Task: estimate the r2SCAN with HSE06 band edges result for Pt on Al's site in α-Al2O3 (R-3c) (remark: spin-orbit coupling matters here, and is left out; less sure for a partly filled d or f shell; an unsure finite-size correction; the host's gap may be too narrow).
Answer: (5-/3-) CTL above the VBM 7.59 eV and (5-/3-) CTL below the CBM 0.52 eV

In experiments on ZnS (phase not stated), the defect level above the valence band is 2.48 eV (for Ni, single acceptor (0/-)).
Task: estimate the HSE06 result for a Ni(Zn) center in sphalerite (zinc sulfide) (most favourable atomic arrangement for each defect charge) (remark: not checked against measurements).
Answer: (-/0) CTL above the VBM 2.34 eV, pressure dependence of the (0/-1) level above EV, d(ET − EV)/dP -16 meV/GPa and shift per unit pressure of the (0/-1) trap depth measured from the conduction band edge, EC − ET 79 meV/GPa